* CH2C(CH)OH* dissociation to CH2C(CH)O* + H* at the (10-15) surface of ruthenium: harmonic transition-state theory on r²SCAN+rVV10//rev-vdW-DF2 (remark: the same calculation in rev-vdW-DF2 missed its lab check on barriers) log10 of the forward rate constant in s⁻¹ at 200 °C 9.9, log10 of the forward rate constant in s⁻¹ at 300 °C 10.5, log10 of the forward rate constant in s⁻¹ at 400 °C 10.9, log10 kb (s⁻¹ per site, unit coverages) at 300 °C 1.0
* surface reaction BF* + H* → HF* + B* on the Rh(111) surface: harmonic transition-state theory on RPBE//rev-vdW-DF2 log10 of the forward rate coefficient in s⁻¹ per surface site at 200 °C, for unit coverages of the reactants -12.7, log10 of the forward rate coefficient in s⁻¹ per surface site at 300 °C, for unit coverages of the reactants -8.1, log10 of the forward rate coefficient in s⁻¹ per surface site at 400 °C, for unit coverages of the reactants -4.9, log10 kb (s⁻¹ per site, unit coverages) at 300 °C 8.6
* CHOH* dissociation to HCO* + H* at the (211) surface of iridium: harmonic transition-state theory on optB88-vdW//rev-vdW-DF2 (remark: the same calculation in rev-vdW-DF2 missed its lab check on barriers) log10 of the forward rate constant in s⁻¹ at 200 °C 7.7, log10 of the forward rate constant in s⁻¹ at 300 °C 8.7, log10 of the forward rate constant in s⁻¹ at 400 °C 9.4, log10 kb (s⁻¹ per site, unit coverages) at 300 °C 2.7
* the reaction CoO(acac)* → CoO* + acac* on Co(0001), acac: acetylacetonate: harmonic transition-state theory on rev-vdW-DF2 (remark: this method missed its lab check on barriers; the saddle has no imaginary mode on a rigid slab) log10 of the forward rate constant in s⁻¹ at 200 °C 3.7, log10 of the forward rate constant in s⁻¹ at 300 °C 5.0, log10 of the forward rate constant in s⁻¹ at 400 °C 6.0, log10 kb (s⁻¹ per site, unit coverages) at 300 °C 9.5